Calculated properties

- In2GaTe2S [P4mm], at 3 GPa: TM electronic DOS in a window of about ±0.2 eV centered on the Fermi energy 0.392 states/eV per atom
- Sb3Te4 [R-3m], at 1.5 GPa: rev-vdW-DF2 electronic DOS in a window of about ±0.2 eV centered on the Fermi energy 0.498 states/eV per atom
- HfWS3Se [R3m]: HSE06+D3(BJ) electronic DOS in a window of about ±0.2 eV centered on the Fermi energy 0.181 states/eV per atom
- Co4PtPd2Ni3 [P4mm], at 10 GPa: DFT (PBEsol) electronic DOS in a window of about ±0.2 eV centered on the Fermi energy 1.268 states/eV per atom, spin polarisation of the electronic states near the Fermi level -69.23 %, maximum local spin moment 1.824 Bohr magnetons